First-principles data

1. LiCaN (#62): r²SCAN, of the electrons alone, at long wavelengths refractive index 2.298, birefringence 0.072
2. Cs2WO4 (#160): r²SCAN, of the electrons alone, at long wavelengths refractive index 1.488, birefringence 0.009
3. CsCaCoH6 (#216): r²SCAN, of the electrons alone, at long wavelengths refractive index 1.894, birefringence 0.000
4. LuOCl (#129): r²SCAN, of the electrons alone, at long wavelengths refractive index 1.946, birefringence 0.132
5. In(SH)S (#31): r²SCAN, of the electrons alone, at long wavelengths refractive index 2.585, birefringence 0.088
6. Ba7Hf6TiO21 (#148): r²SCAN, of the electrons alone, at long wavelengths refractive index 2.128, birefringence 0.000
7. Ra2YPaO6 (#225): r²SCAN, of the electrons alone, at long wavelengths refractive index 2.020, birefringence 0.000
8. NaH2S(SeH) (Cc): r²SCAN, of the electrons alone, at long wavelengths refractive index 1.737, birefringence 0.076
9. Li2HfN2 (#164): r²SCAN, of the electrons alone, at long wavelengths refractive index 2.540, birefringence 0.495
10. Na2Be(N3)N (P21/c): r²SCAN, of the electrons alone, at long wavelengths refractive index 1.766, birefringence 0.201
11. KMgSb (#129): r²SCAN, of the electrons alone refractive index 2.562, birefringence 0.342
12. PbCu2SnTe3 (#62): r²SCAN, of the electrons alone, at long wavelengths refractive index 4.583, birefringence 0.802
13. Ca4Si3O9(OH)2 (#40): r²SCAN, of the electrons alone, at long wavelengths refractive index 1.659, birefringence 0.004; vs experiment: Ca4Si3O9(OH)2 (foshagite, P-1): refractive index = 1.594 (at 589 nm, least principal value)
14. RbBr3 (#140): r²SCAN, of the electrons alone, at long wavelengths refractive index 2.037, birefringence 0.737
15. CsGaO2 (#122): r²SCAN, of the electrons alone, at long wavelengths refractive index 1.824, birefringence 0.018
16. CuPSe (#36): r²SCAN, of the electrons alone refractive index 3.645, birefringence 0.411
17. Pb2(BO3)F (P63/m): r²SCAN, of the electrons alone, at long wavelengths refractive index 1.988, birefringence 0.118
18. SmBiV2O8 (#214): r²SCAN, of the electrons alone, at long wavelengths refractive index 2.140, birefringence 0.000
19. Na3Li2IO6 (C2/m): r²SCAN, of the electrons alone, at long wavelengths refractive index 1.647, birefringence 0.036
20. BaTiF6 (R-3m): r²SCAN, of the electrons alone, at long wavelengths refractive index 1.590, birefringence 0.042
21. CsNaLi3Cl5 (#6): r²SCAN, of the electrons alone, at long wavelengths refractive index 1.562, birefringence 0.017
22. wurtzite-stannite Cu2CdGeS4: r²SCAN, of the electrons alone, at long wavelengths refractive index 2.795, birefringence 0.127
23. LiScS2 (P3m1): r²SCAN, of the electrons alone, at long wavelengths refractive index 2.327, birefringence 0.421
24. β-FeP4 (C2/c): r²SCAN, of the electrons alone refractive index 4.095, birefringence 0.169